According to r2SCAN, LaYPd4Sn2 in P-6m2 has an unscreened Drude plasma frequency ħω_p of 4.78 eV, a lowest bare plasma energy over all polarisations of 3.36 eV, a lowest plasmon energy of 12.47 eV, a plasmonic figure of merit −ε′/ε″ at 633 nm of 0.60, a percentage of solar radiation absorbed by an opaque slab of 42 % and a daylight transmission at 10 nm thickness of 55 %.

According to r2SCAN, FeNi in C2/m has an unscreened Drude plasma frequency ħω_p of 6.73 eV, a lowest bare plasma energy over all polarisations of 5.79 eV, a lowest plasmon energy of 11.72 eV, a plasmonic figure of merit −ε′/ε″ at 633 nm of 0.34, a percentage of solar radiation absorbed by an opaque slab of 33 % and a daylight transmission at 10 nm thickness of 20 %.

According to r2SCAN, PtNdSb in P6_3mc has an unscreened Drude plasma frequency ħω_p of 2.18 eV, a lowest bare plasma energy over all polarisations of 1.58 eV, a lowest plasmon energy of 13.77 eV, a percentage of solar radiation absorbed by an opaque slab of 50 %, a daylight transmission at 10 nm thickness of 28 % and a hyperbolic window width of 0.00 eV.

At the r2SCAN level, RhErGe in Pnma shows an unscreened Drude plasma frequency ħω_p of 3.08 eV, a lowest bare plasma energy over all polarisations of 2.60 eV, a lowest plasmon energy of 16.38 eV, a percentage of solar radiation absorbed by an opaque slab of 50 %, a daylight transmission at 10 nm thickness of 29 % and a hyperbolic window width of 0.00 eV.

At the r2SCAN level, BiSnLa6 in P4/mmm shows an unscreened Drude plasma frequency ħω_p of 4.23 eV, a lowest bare plasma energy over all polarisations of 4.04 eV, a lowest plasmon energy of 10.02 eV, a plasmonic figure of merit −ε′/ε″ at 633 nm of 0.54, a percentage of solar radiation absorbed by an opaque slab of 36 % and a daylight transmission at 10 nm thickness of 31 %.

At the r2SCAN level, Ga2Cu2PtLa in Cmmm shows an unscreened Drude plasma frequency ħω_p of 5.31 eV, a lowest bare plasma energy over all polarisations of 4.60 eV, a lowest plasmon energy of 13.84 eV, a plasmonic figure of merit −ε′/ε″ at 633 nm of 0.37, a percentage of solar radiation absorbed by an opaque slab of 38 % and a daylight transmission at 10 nm thickness of 34 %.

At the r2SCAN level, TiTa6Ru5 in Cmmm shows an unscreened Drude plasma frequency ħω_p of 3.38 eV, a lowest bare plasma energy over all polarisations of 2.94 eV, a lowest plasmon energy of 16.22 eV, a percentage of solar radiation absorbed by an opaque slab of 39 %, a daylight transmission at 10 nm thickness of 16 % and a hyperbolic window width of 0.00 eV.

According to r2SCAN, Ir4Ca2Ge3Sb in P-4m2 has an unscreened Drude plasma frequency ħω_p of 3.68 eV, a lowest bare plasma energy over all polarisations of 2.55 eV, a lowest plasmon energy of 18.29 eV, a plasmonic figure of merit −ε′/ε″ at 633 nm of 0.42, a percentage of solar radiation absorbed by an opaque slab of 43 % and a daylight transmission at 10 nm thickness of 31 %.

According to r2SCAN, ZnRh9V2 in P4/mmm has an unscreened Drude plasma frequency ħω_p of 4.96 eV, a lowest bare plasma energy over all polarisations of 4.23 eV, a lowest plasmon energy of 9.69 eV, a plasmonic figure of merit −ε′/ε″ at 633 nm of 0.42, a percentage of solar radiation absorbed by an opaque slab of 26 % and a daylight transmission at 10 nm thickness of 7 %.

According to r2SCAN, La2ZnIn8 in P4/mmm has an unscreened Drude plasma frequency ħω_p of 5.02 eV, a lowest bare plasma energy over all polarisations of 4.48 eV, a lowest plasmon energy of 11.73 eV, a plasmonic figure of merit −ε′/ε″ at 633 nm of 0.85, a percentage of solar radiation absorbed by an opaque slab of 26 % and a daylight transmission at 10 nm thickness of 22 %.

At the r2SCAN level, Zr3SrN4 in P6_3/mmc shows an unscreened Drude plasma frequency ħω_p of 4.43 eV, a lowest bare plasma energy over all polarisations of 3.78 eV, a lowest plasmon energy of 2.21 eV, a photon-energy span of the clear window above the plasmon of 0.32 eV, a plasmonic figure of merit −ε′/ε″ at 633 nm of 2.8 and a percentage of solar radiation absorbed by an opaque slab of 41 %.

At the r2SCAN level, AlGaPdRu in Pmmm shows an unscreened Drude plasma frequency ħω_p of 5.01 eV, a lowest bare plasma energy over all polarisations of 4.86 eV, a lowest plasmon energy of 19.53 eV, a plasmonic figure of merit −ε′/ε″ at 633 nm of 0.05, a percentage of solar radiation absorbed by an opaque slab of 48 % and a daylight transmission at 10 nm thickness of 32 %.

According to r2SCAN, Al3Ir4Mg in P4/mmm has an unscreened Drude plasma frequency ħω_p of 6.02 eV, a lowest bare plasma energy over all polarisations of 5.94 eV, a lowest plasmon energy of 19.96 eV, a percentage of solar radiation absorbed by an opaque slab of 45 %, a daylight transmission at 10 nm thickness of 31 % and a hyperbolic window width of 0.00 eV.

According to r2SCAN, RuErGe in Pnma has an unscreened Drude plasma frequency ħω_p of 3.06 eV, a lowest bare plasma energy over all polarisations of 2.15 eV, a lowest plasmon energy of 17.48 eV, a percentage of solar radiation absorbed by an opaque slab of 49 %, a daylight transmission at 10 nm thickness of 28 % and a hyperbolic window width of 0.00 eV.

According to r2SCAN, Ga6RuLa2 in Fm-3m has an unscreened Drude plasma frequency ħω_p of 3.52 eV, a lowest plasmon energy of 13.94 eV, a percentage of solar radiation absorbed by an opaque slab of 47 %, a daylight transmission at 10 nm thickness of 23 % and a mean interband ε″ (800–2500 nm) of 29.

According to r2SCAN+U, CoMg6CuO8 in P4/mmm has an unscreened Drude plasma frequency ħω_p of 1.78 eV, a lowest bare plasma energy over all polarisations of 0.51 eV, a lowest plasmon energy of 1.28 eV, a photon-energy span of the clear window above the plasmon of 4.01 eV, a percentage of solar radiation absorbed by an opaque slab of 81 % and a daylight transmission at 10 nm thickness of 91 %.

According to r2SCAN, Pa3ThO8 in R-3m has an unscreened Drude plasma frequency ħω_p of 1.64 eV, a lowest bare plasma energy over all polarisations of 0.51 eV, a lowest plasmon energy of 12.33 eV, a percentage of solar radiation absorbed by an opaque slab of 77 %, a daylight transmission at 10 nm thickness of 89 % and a hyperbolic window width of 0.04 eV.

According to r2SCAN, AlAg2 in Pnma has an unscreened Drude plasma frequency ħω_p of 7.83 eV, a lowest bare plasma energy over all polarisations of 7.72 eV, a plasmonic figure of merit −ε′/ε″ at 633 nm of 0.86, a percentage of solar radiation absorbed by an opaque slab of 24 %, a daylight transmission at 10 nm thickness of 27 % and a hyperbolic window width of 0.00 eV.

According to r2SCAN, In3La in Pm-3m has an unscreened Drude plasma frequency ħω_p of 5.83 eV, a lowest plasmon energy of 11.81 eV, a plasmonic figure of merit −ε′/ε″ at 633 nm of 0.85, a percentage of solar radiation absorbed by an opaque slab of 28 %, a daylight transmission at 10 nm thickness of 22 % and a mean interband ε″ (800–2500 nm) of 36.

According to r2SCAN+rVV10, NbTiS4 in P2/m has an unscreened Drude plasma frequency ħω_p of 3.40 eV, a lowest bare plasma energy over all polarisations of 1.25 eV, a lowest plasmon energy of 7.83 eV, a threshold photon energy ħω_ib for interband absorption of 0.53 eV, a percentage of solar radiation absorbed by an opaque slab of 62 % and a daylight transmission at 10 nm thickness of 52 %.

At the r2SCAN level, AlTi4N2 in Cmcm shows an unscreened Drude plasma frequency ħω_p of 3.10 eV, a lowest bare plasma energy over all polarisations of 1.85 eV, a lowest plasmon energy of 15.79 eV, a percentage of solar radiation absorbed by an opaque slab of 45 %, a daylight transmission at 10 nm thickness of 24 % and a hyperbolic window width of 0.00 eV.

According to r2SCAN, Pt3Ag in R-3m has an unscreened Drude plasma frequency ħω_p of 6.84 eV, a lowest bare plasma energy over all polarisations of 4.15 eV, a plasmonic figure of merit −ε′/ε″ at 633 nm of 0.79, a percentage of solar radiation absorbed by an opaque slab of 25 %, a daylight transmission at 10 nm thickness of 23 % and a hyperbolic window width of 0.00 eV.

According to r2SCAN, ZnAg2Ca in Pnma has an unscreened Drude plasma frequency ħω_p of 4.79 eV, a lowest bare plasma energy over all polarisations of 4.01 eV, a lowest plasmon energy of 8.90 eV, a plasmonic figure of merit −ε′/ε″ at 633 nm of 0.96, a percentage of solar radiation absorbed by an opaque slab of 26 % and a daylight transmission at 10 nm thickness of 34 %.

According to r2SCAN, AgYYbS3 in C2/m has an unscreened Drude plasma frequency ħω_p of 0.70 eV, a lowest bare plasma energy over all polarisations of 0.47 eV, a lowest plasmon energy of 17.24 eV, a percentage of solar radiation absorbed by an opaque slab of 78 %, a daylight transmission at 10 nm thickness of 78 % and a hyperbolic window width of 0.00 eV.

At the r2SCAN level, InAg5Sc6 in Cmmm shows an unscreened Drude plasma frequency ħω_p of 3.71 eV, a lowest bare plasma energy over all polarisations of 3.58 eV, a lowest plasmon energy of 11.30 eV, a plasmonic figure of merit −ε′/ε″ at 633 nm of 0.08, a percentage of solar radiation absorbed by an opaque slab of 45 % and a daylight transmission at 10 nm thickness of 43 %.

According to r2SCAN, Zn2SrBaGe2 in P-3m1 has an unscreened Drude plasma frequency ħω_p of 1.75 eV, a lowest bare plasma energy over all polarisations of 0.90 eV, a lowest plasmon energy of 11.22 eV, a percentage of solar radiation absorbed by an opaque slab of 56 %, a daylight transmission at 10 nm thickness of 29 % and a hyperbolic window width of 0.00 eV.

According to r2SCAN, Ga5CoEr in P4/mmm has an unscreened Drude plasma frequency ħω_p of 4.83 eV, a lowest bare plasma energy over all polarisations of 3.70 eV, a lowest plasmon energy of 14.99 eV, a percentage of solar radiation absorbed by an opaque slab of 41 %, a daylight transmission at 10 nm thickness of 16 % and a hyperbolic window width of 0.00 eV.

At the r2SCAN level, Ga2Ru2La7 in Imm2 shows an unscreened Drude plasma frequency ħω_p of 1.52 eV, a lowest bare plasma energy over all polarisations of 1.09 eV, a lowest plasmon energy of 11.43 eV, a plasmonic figure of merit −ε′/ε″ at 633 nm of 0.05, a percentage of solar radiation absorbed by an opaque slab of 40 % and a daylight transmission at 10 nm thickness of 18 %.

At the r2SCAN+rVV10 level, BiSn2Ag in R-3m shows an unscreened Drude plasma frequency ħω_p of 9.37 eV, a lowest bare plasma energy over all polarisations of 8.39 eV, a lowest plasmon energy of 12.43 eV, a plasmonic figure of merit −ε′/ε″ at 633 nm of 2.1, a percentage of solar radiation absorbed by an opaque slab of 14 % and a daylight transmission at 10 nm thickness of 22 %.

According to r2SCAN, Pt2TaSc in Amm2 has an unscreened Drude plasma frequency ħω_p of 3.60 eV, a lowest bare plasma energy over all polarisations of 2.57 eV, a lowest plasmon energy of 13.46 eV, a percentage of solar radiation absorbed by an opaque slab of 44 %, a daylight transmission at 10 nm thickness of 23 % and a hyperbolic window width of 0.00 eV.

According to r2SCAN, InRh5Hf4 in P4/mmm has an unscreened Drude plasma frequency ħω_p of 4.93 eV, a lowest bare plasma energy over all polarisations of 1.96 eV, a lowest plasmon energy of 12.40 eV, a plasmonic figure of merit −ε′/ε″ at 633 nm of 0.06, a percentage of solar radiation absorbed by an opaque slab of 44 % and a daylight transmission at 10 nm thickness of 38 %.

According to r2SCAN+rVV10, PaOTe in P4/nmm has an unscreened Drude plasma frequency ħω_p of 1.01 eV, a lowest bare plasma energy over all polarisations of 0.80 eV, a lowest plasmon energy of 16.27 eV, a percentage of solar radiation absorbed by an opaque slab of 67 %, a daylight transmission at 10 nm thickness of 42 % and a hyperbolic window width of 0.00 eV.